Simulation summary

Ru2DyBP in Cmcm, orthorhombic
functional: HISS
average DOS within approximately ±0.2 eV of the Fermi level: 0.324 states/eV per atom
spin polarisation near the Fermi level: -1.18 %
largest local magnetic moment (spin contribution): 5.017 μ_B

TiO in P-62m, +0.75% biaxial strain in the (0001) plane
functional: DFT (PBEsol)
remark: doubtful: the average over energy may be far from the value at the Fermi level itself, and can even change the other way
average DOS within approximately ±0.2 eV of the Fermi level: 0.149 states/eV per atom

hexagonal MoP
functional: HSE06 hybrid DFT
average DOS within approximately ±0.2 eV of the Fermi level: 0.289 states/eV per atom
⟨v$_{F}$⟩: 7.853 10⁵ m/s

Zr$_{6}$InSi in P$\bar{6}$m2, no. 187
functional: SCAN
average DOS within approximately ±0.2 eV of the Fermi level: 0.601 states/eV per atom

Pb4N2HBr in R-3m
functional: TASK
average DOS within approximately ±0.2 eV of the Fermi level: 0.072 states/eV per atom

PdCu$_{4}$Sn in F$\bar{4}$3m, no. 216
functional: SCAN
average DOS within approximately ±0.2 eV of the Fermi level: 0.473 states/eV per atom

MgTcF$_{6}$ in R$\bar{3}$, no. 148, at 20 GPa
functional: DFT (PBEsol)
remark: doubtful: two programs disagree under PBEsol
average DOS within approximately ±0.2 eV of the Fermi level: 1.789 states/eV per atom

CrB-type ZrSi, uniaxially strained by -3% along [001]
functional: OFR2
average DOS within approximately ±0.2 eV of the Fermi level: 0.262 states/eV per atom
⟨v$_{F}$⟩: 4.979 10⁵ m/s

Fe$_{3}$Al in Fm$\bar{3}$m, no. 225, uniaxially strained by +0.75% along [110]
functional: PBEsol+SOC
average DOS within approximately ±0.2 eV of the Fermi level: 0.888 states/eV per atom
largest local magnetic moment (spin contribution): 2.310 μ_B
maximum absolute site-resolved orbital moment m$_{orb}$: 0.061 μ_B
expt.: unstrained Fe3Al (D03, Fm-3m): ordered moment = 2.14 μB (for Fe, the other Fe site, not Fe1)

HfPt$_{2}$Se$_{5}$Te in P3m1, no. 156, +1.5% (0001) biaxial strain, out-of-plane dimension fixed
functional: MS-B86bl
average DOS within approximately ±0.2 eV of the Fermi level: 0.115 states/eV per atom

IrRh$_{2}$Fe$_{3}$Pd$_{2}$ in Fmmm, no. 69
functional: DFT (PBEsol)
average DOS within approximately ±0.2 eV of the Fermi level: 0.853 states/eV per atom
spin polarisation near the Fermi level: 3.17 %
largest local magnetic moment (spin contribution): 2.975 μ_B

Ba3NaMg4 in P4/mmm
functional: r²SCAN+D3(BJ)
average DOS within approximately ±0.2 eV of the Fermi level: 0.851 states/eV per atom

WZn$_{6}$ in Fm$\bar{3}$m, no. 225
functional: WC
average DOS within approximately ±0.2 eV of the Fermi level: 0.566 states/eV per atom

B2 IrAl
functional: HSE06 hybrid DFT
average DOS within approximately ±0.2 eV of the Fermi level: 0.135 states/eV per atom
VRH shear modulus G: 126.6 GPa
isotropic Young's modulus in the Voigt–Reuss–Hill (VRH) scheme: 326.4 GPa
elastic constant C$_{11}$: 393.7 GPa
elastic constant C$_{12}$: 190.4 GPa
elastic constant C$_{44}$: 146.6 GPa

TiNb$_{3}$B$_{4}$ in Pmm2, no. 25
functional: DFT (PBEsol)
average DOS within approximately ±0.2 eV of the Fermi level: 0.277 states/eV per atom
VRH shear modulus G: 206.8 GPa
isotropic Young's modulus in the Voigt–Reuss–Hill (VRH) scheme: 491.7 GPa
isotropic Poisson ratio (VRH): 0.189
longitudinal wave velocity of the polycrystalline aggregate: 8.793 km s⁻¹
polycrystalline transverse sound velocity: 5.445 km s⁻¹

MnP-type IrSi, +0.5% biaxial strain parallel to (001)
functional: WC
average DOS within approximately ±0.2 eV of the Fermi level: 0.461 states/eV per atom

ZrNi4Sb in F-43m, +2.4% biaxial strain in the (001) plane, other dimensions held
functional: r2SCAN meta-GGA
average DOS within approximately ±0.2 eV of the Fermi level: 0.343 states/eV per atom
spin polarisation near the Fermi level: -67.01 %
largest local magnetic moment (spin contribution): 0.332 μ_B

Y$_{4}$Si$_{5}$Ge in C2/m, no. 12, uniaxially strained by -0.5% along [001]
functional: BEEF-vdW
average DOS within approximately ±0.2 eV of the Fermi level: 0.278 states/eV per atom

MgLa$_{2}$Li$_{3}$Al$_{4}$ in P$\bar{4}$m2, no. 115
functional: DFT (PBEsol)
average DOS within approximately ±0.2 eV of the Fermi level: 0.815 states/eV per atom

BaMg5Ni2 in Immm, on the lattice of BaMg5Au2
functional: vdW-DF-C09
average DOS within approximately ±0.2 eV of the Fermi level: 0.669 states/eV per atom

PdAlF$_{6}$ in C2/m, no. 12, using the PdInF$_{6}$ cell parameters
functional: rev-vdW-DF2
remark: doubtful: the average over energy may be far from the value at the Fermi level itself, and can even change the other way
average DOS within approximately ±0.2 eV of the Fermi level: 0.677 states/eV per atom

Nb$_{2}$NiPt in Pmm2, no. 25, at 2 GPa
functional: r2SCAN meta-GGA
average DOS within approximately ±0.2 eV of the Fermi level: 0.965 states/eV per atom
⟨v$_{F}$⟩: 3.369 10⁵ m/s

Ir$_{3}$Ge$_{4}$ in R$\bar{3}$m, no. 166
functional: r²SCAN-L
average DOS within approximately ±0.2 eV of the Fermi level: 0.347 states/eV per atom

RuCoNiSi$_{6}$ in Imm2, no. 44
functional: WC
average DOS within approximately ±0.2 eV of the Fermi level: 0.346 states/eV per atom

AlAuB$_{4}$ in P6/mmm, no. 191
functional: DFT-LDA
average DOS within approximately ±0.2 eV of the Fermi level: 0.159 states/eV per atom

FePd4Ni4 in I4/mmm, +3% biaxial strain in the (110) plane, other dimensions held
functional: DFT (PBEsol)
average DOS within approximately ±0.2 eV of the Fermi level: 1.103 states/eV per atom
spin polarisation near the Fermi level: -70.62 %
largest local magnetic moment (spin contribution): 3.159 μ_B
energy difference ΔE with respect to the unstrained lattice: 28.10 meV/atom
average in-plane stress (σ$_{xx}$ + σ$_{yy}$)/2 (tensile > 0): 11.24 GPa

Ta$_{5}$Mn$_{4}$Co in P4/mmm, no. 123
functional: r2SCAN meta-GGA
average DOS within approximately ±0.2 eV of the Fermi level: 0.279 states/eV per atom
spin polarisation near the Fermi level: 30.93 %
VRH shear modulus G: 119.6 GPa
isotropic Young's modulus in the Voigt–Reuss–Hill (VRH) scheme: 308.8 GPa
elastic constant C$_{11}$: 460.8 GPa
elastic constant C$_{12}$: 135.8 GPa

Mn$_{2}$FeGa in P4/mmm, no. 123
functional: MS-B86bl
average DOS within approximately ±0.2 eV of the Fermi level: 0.715 states/eV per atom
⟨v$_{F}$⟩: 2.541 10⁵ m/s
spin polarisation near the Fermi level: 28.23 %
largest local magnetic moment (spin contribution): 2.709 μ_B

CrPt$_{4}$Ni$_{3}$ in I4/mmm, no. 139, uniaxially strained by -1.2% along [001]
functional: DFT-LDA
average DOS within approximately ±0.2 eV of the Fermi level: 1.534 states/eV per atom
spin polarisation near the Fermi level: 8.33 %
largest local magnetic moment (spin contribution): 1.816 μ_B
magnetocrystalline anisotropy per atom (positive favours an easy axis over an easy plane): -0.059 meV/atom
K$_{MCA}$ (> 0 for an easy axis): -0.747 MJ/m³
μ$_{orb}$ of the most magnetic element: 0.071 μ_B

TiNbPt$_{3}$Al$_{3}$ in Pmm2, no. 25
functional: DFT (PBEsol)
average DOS within approximately ±0.2 eV of the Fermi level: 0.611 states/eV per atom

Hf$_{2}$Ir$_{3}$Ni$_{3}$ in Pmmm, no. 47, +1.5% biaxial strain parallel to (010)
functional: DFT-LDA
average DOS within approximately ±0.2 eV of the Fermi level: 0.906 states/eV per atom

Hf2MnIr2NiAl2 in P-4m2, on the lattice of Ti2MnIr2NiAl2
functional: PBEsol+SOC
average DOS within approximately ±0.2 eV of the Fermi level: 0.450 states/eV per atom